DFT results

compound, symmetry, case, theory, remark, result
BN, F-43m, "vacancy of B, charge -2, spin 1/2, about C3v symmetry, nucleus: N with 3 B at 1.52 Å, with the most spin", DD-PBE0 on HSE06 geometries, -, isotropic hyperfine parameter A_iso of ¹⁴N 56.6 MHz; axial part b of the ¹⁴N hyperfine interaction (A∥ = a_iso + 2b) 35.6 MHz; ¹⁴N quadrupole coupling constant e²qQ/h 2.55 MHz; net unpaired spin inside the atomic Voronoi polyhedron 0.665 electrons
ZnO, -, "N on the O site, charge +1, spin 1, about C1 symmetry, nucleus: N with 4 Zn at 2.01 to 2.25 Å, part of the defect and with the most spin", r2SCAN on HSE06 geometries, this charge is never the stable one; in a test radical the isotropic part was over 25% off the all-electron value, isotropic hyperfine parameter A_iso of ¹⁴N 35.0 MHz; axial part b of the ¹⁴N hyperfine interaction (A∥ = a_iso + 2b) -14.5 MHz